DFT results

- AgSe2O5 (space group C2/c), -4.5% biaxial strain in the (001) plane: r2SCAN+D3(BJ) energy relative to the unstrained cell 12.94 meV/atom, mean in-plane stress, positive in tension -2.719 GPa
- TcPt3O6 (space group Cmmm), +3% biaxial strain in the (010) plane: PET-MAD-S 1.6 (machine-learned potential) (remark: doubtful: it relaxed to a cell whose proportions differ from the given one's by over 8%) energy relative to the unstrained cell 22.59 meV/atom, mean in-plane stress, positive in tension 10.60 GPa
- Si₄GeSn₃ (space group P3m1, no. 156), under biaxial strain of -0.8% in the (0001) plane: PET-MAD-S 1.6 (machine-learned potential) energy relative to the unstrained cell 1.382 meV/atom, mean in-plane stress, positive in tension -1.093 GPa
- La3YLu2O9 (space group P3m1), +0.5% uniaxial strain along [0001]: DFT-PBEsol energy relative to the unstrained cell 0.088 meV/atom, uniaxial stress, positive in tension 0.524 GPa
- molybdic oxide (space group Cmcm, no. 63), +1% [100] uniaxial strain: r2SCAN+rVV10 energy relative to the unstrained cell 1.728 meV/atom, uniaxial stress, positive in tension 4.900 GPa
- Ca4Mg4Si3Ge (space group I4mm), +1% biaxial strain in the (001) plane: SOGGA11 energy relative to the unstrained cell 1.034 meV/atom, mean in-plane stress, positive in tension 0.750 GPa
- Mn3N (space group P6322), +0.8% biaxial strain in the (10-10) plane: SevenNet-l3i5 (machine-learned potential) energy relative to the unstrained cell 1.262 meV/atom, mean in-plane stress, positive in tension 2.403 GPa
- Ag3NO3Se (space group R3c), +1% uniaxial strain along [1-100]: DFT-PBEsol energy relative to the unstrained cell 0.102 meV/atom, uniaxial stress, positive in tension 0.258 GPa